Simulation summary

Compound	Case	Functional	Remark	Result
amorphous In-Ga oxide (In:Ga = 2:1)	In atom (bonded to 4 O; 2.48 Å from the defect) at an O vacancy holding two H (charge +2; as one H on metal and a hydroxyl; the missing O was bonded to 3 In and 1 Ga; nearest metals In at 2.1 Å, Ga at 2.1 Å, In at 2.4 Å, In at 2.6 Å and In at 3.3 Å)	r2SCAN meta-GGA	such values missed their lab check, which had only other elements; a learned potential made the glass	quadrupole coupling C_Q of ¹¹⁵In -213 MHz; field-gradient asymmetry η 0.07
W–O bond cleavage in WO$_2$(OH)-OWO$_2$OH (WO$_3$ cluster model) by acetic acid in aqueous solution	3 additional explicit waters, etchant concentration 1 mol/L, via initial coordination of the entering group to the metal	LC-ωPBE-D3(BJ)/SMD//B3LYP-D4	this method missed its lab check; the change with temperature is unreliable; rough, as its top isn't a saddle; the metal has fewer neighbors than in many solids, so may react far more easily than its film; the metal may hold too few waters; ωB97M-V's barriers on metals are below measured ones; forms with a further bridge, which can be much lower, were left out	log10 of the Eyring rate per bond in s⁻¹ (80 °C, 1 mol/L of etchant) 4.9